First-principles data

Within r2SCAN+rVV10, the etch step (*O)SiF3 + HF(g) + NH3(g) → *OH + NH3(g) + SiF4(g) (HF breaking the last Si-O back bond, with NH3 as the proton's relay; once the site has reacted with 2 HF) on amorphous SiO2 with 4.1 OH per nm² (at a site where one Si atom starts bonded to F at 1.56, F at 1.57, F at 1.57, O at 1.60 Å, 1.45 nm² cell) (remark: one patch of a glass that a learned potential made; one site of one small amorphous model; the surface is metastable, as it has a lower form) is found to have a bond length of the newly formed O–H bond in the product state of 0.97 Å. the reaction 1/2 [IrCl3]2(g) + 1/2 (CH3)2NNH2(g) → Ir(s) + HCN(g) + 3 HCl(g) was studied in ωB97M-V with measured sublimation enthalpies (remark: this method missed its lab check), where its heat of reaction at 298 K (ΔH) equals -1.39 eV. Within ωB97M-V//ωB97X-D3(BJ), the reactant complex of the gas-phase reaction HfCp2Cl2 + Si(O)(OSiH3)2 → Hf(OSiCl(OSiH3)2)Cp2Cl (singlet; second reactant: a molecular model of a silanone, which is an Si=O; surface modeled: silica) (remark: not checked against measurements) is found to have an enthalpy relative to the separated reactants at 298 K of -80.8 kJ mol⁻¹. The reaction SiH3Cl(g) → SiH3* + Cl* (dissociative adsorption) at the two atoms of one dimer (bare Si and bare Si) on otherwise chlorine-covered, 2×1-reconstructed (001) surface of silicon (2.36 nm² cell) was studied in rev-vdW-DF2//r2SCAN+rVV10 (remark: r2SCAN+rVV10 missed its lab check on barriers), where its transition-state energy above the adsorbed reactants equals 0.22 eV, its ΔE‡ relative to separated reactants equals -0.49 eV and its barrier ΔE‡ to the back reaction equals 1.76 eV. O on the C site in 4H-SiC (4H polytype, hexagonal (h) C site, neutral, O relaxed off the site, 1e20 defects/cm³, averaged over directions) was studied in PBEsol (partly with r2SCAN force constants) + T-matrix and Boltzmann transport (remark: the same calculation in r2SCAN missed its lab check; from a small supercell, whose images affect the defect strongly), where its loss of lattice thermal conductivity (LTC) at 300 K equals 63 % and its increase in inverse thermal conductivity at 300 K equals 4.0 m K/kW. Within HSE06 on r2SCAN geometries, a Zn atom (bonded to 5 O; 3.40 Å from the defect) at an O vacancy holding one H (charge -1; as H on metal; the missing O was bonded to 1 In, 1 Ga and 1 Zn; nearest metals In at 1.7 Å, Ga at 1.8 Å, Zn at 2.1 Å, Zn at 2.8 Å and Ga at 3.1 Å) in amorphous phase of InGaZnO4 (3 K/ps quench) (remark: such values missed their lab check; a learned potential made the glass; metals trap two of the electrons, and in HSE06 such forms are almost never as stable as charge +1) is found to have an electric quadrupole interaction constant C_Q(⁶⁷Zn) of -17.6 MHz. the surface dissociation step AlCl2F* + * → AlClF* + Cl* on Al/Ni-terminated NiAl(110) was studied in harmonic transition-state theory on rev-vdW-DF2 (remark: this method missed its lab check on barriers), where its log10 of the rate constant of the forward reaction in s⁻¹ at 200 °C equals 9.2, its log10 of the rate constant of the forward reaction in s⁻¹ at 300 °C equals 9.9, its log10 of the rate constant of the forward reaction in s⁻¹ at 400 °C equals 10.3, its log₁₀(k_−1/s⁻¹), reverse step, per site with θ = 1 for each reacting adsorbate, T = 300 °C equals 11.7 and its log10 γ at 300 °C, γ = reaction probability per gas-surface collision equals 0.0. Hf-doped wurtzite Zn0.67Mg0.33O with Hf on 2.08% of cation sites and charge-compensating vacancies on 2.08% of cation sites (stress-free, one quasi-random Zn30Mg16HfO48 cell) was studied in r²SCAN (remark: not checked against measurements), where its static dielectric constant perpendicular to c at fixed strain equals 7.42 and its static dielectric constant parallel to c at constant strain, ε_∥^S equals 9.62.